Computed values

We ran DFT (PBEsol) on TiCoNiZn intermetallic (F-43m) (remark: without LO-TO splitting) and found that its top optical phonon is 268 cm-1.

We ran DFT (PBEsol) on Co2Ni3Al3 (Amm2) (at 2.5 GPa) and found that its lattice constant a is 3.716 Å, its lattice constant b is 7.356 Å, its lattice constant c is 6.486 Å, its density is 7.023 g/cm³, its mean distance to the nearest neighbour is 2.407 Å and its shortest distance from Ni to its first shell of neighbours is 2.370 Å.